We ran DFT-LDA on a sheet of BAs [P63/mmc] (1 layer) and found that its cleavage energy is 0.17 J/m².

We ran DFT (PBE) on ZnSiN2 (11-20) [R3m, No. 160] (thickness t = 4.6 Å) and found that its electron affinity is 4.52 eV.

We ran DFT (PBE) on the neutral V_N defect (site 8 of 8) in Al2GaInN4 [Cm, No. 8] (supercell size: 32 atoms) (remark: doubtful) and found that its net spin moment of the cell is 0.100 μB and its largest spin moment on one atom is 0.005 μB.

When the neutral V_Li defect in NbTaLiNaO6 [R3, No. 146] (relative to the pure elements, supercell of 40 atoms) is calculated with DFT (PBE) (remark: doubtful: it includes the strain energy of another functional's geometry), the defect formation energy is 5.46 eV.

We ran DFT (r2SCAN) on a neutral Bi interstitial in Laves phase CsBi2 [Fd-3m] (24-atom cell) (remark: doubtful) and found that its density of states within about 0.4 eV of the Fermi level is 0.421 states/eV per atom.

We ran PBEsol+U on Ca2TiSnO6 [R3] and found that its mean electron mass is 0.76 electron masses.

When the (0001) surface of Fe3Co2 [R-3m] (12.3 Å film) is calculated with DFT (r2SCAN), the density of states within about 0.2 eV of the Fermi level is 0.541 states/eV per atom, the spin polarisation near the Fermi level is -56.96 % and the largest spin moment on one atom is 2.882 μB.

When fcc Co (110) (thickness t = 5.0 Å) is calculated with DFT (r2SCAN), the density of states within about 0.2 eV of the Fermi level is 1.052 states/eV per atom, the spin polarisation near the Fermi level is -70.27 % and the largest spin moment on one atom is 2.043 μB.

Experimentally, GaInO3 (β-Ga2O3 type, C2/m) has a band gap of 3.3 eV (approximate). When GaInO3 [R32, No. 155] is calculated with PBE+D3, the calculated band gap is 1.86 eV.

When the (101) surface of L10 NiFe [P4/mmm] (8.2 Å film) is calculated with DFT (PBE), the work function is 4.87 eV.

We ran rSCAN on Te5Se (100) [P2, No. 3] (thickness t = 11.6 Å) and found that its ionization potential is 5.27 eV.

When the neutral V_Si defect in Ge7Si [P3m1, No. 156] (supercell size: 32 atoms) is calculated with DFT (r2SCAN), the calculated gap between filled and empty levels is 0.000 eV.

We ran DFT (PBEsol) on PbSnTa6 [Pm-3, No. 200] (remark: doubtful) and found that its density of states within about 0.4 eV of the Fermi level is 0.896 states/eV per atom.

Experiment gives undoped ScCuO2 (phase not stated) an optical gap of 3.3 eV. We ran DFT (PBE) on the neutral V_O defect in 2H-ScCuO2 (supercell size: 32 atoms) and found that its calculated widest gap near the Fermi level is 1.566 eV and its calculated gap between filled and empty levels is 1.566 eV.

When a (110)-oriented film of FeTi (≈12 Å thick, Fe → Cr substitution at the outermost Fe sites) is calculated with DFT (PBEsol), the density of states within about 0.2 eV of the Fermi level is 0.806 states/eV per atom.

We ran DFT (PBE) on the B_Si defect in Ta2Si [Fm-3m, No. 225] (1 in every 8 substituted) and found that its substitution energy is -0.02 eV.